First-principles data

Within MS-PBEl, Zr2ZnIn (P4/mmm) (remark: doubtful: it includes the strain energy of another functional's geometry) is found to have an energy of formation of -0.35 eV per atom.
β′-molybdenum(VI) oxide was studied in vdW-DF2 (remark: doubtful: it includes the strain energy of another functional's geometry), where its energy of formation equals -2.20 eV per atom. When MoO3 (orthorhombic, Pnma) is measured, the formation enthalpy is -745 kJ/mol (298 K).
Within DFT-PBEsol, In2AlPSbAs (Pm) is found to have an energy of formation of -0.20 eV per atom.
Within DFT-r2SCAN, Sr4Hf2Ti2O11 (Pm) is found to have an energy of formation of -3.38 eV per atom.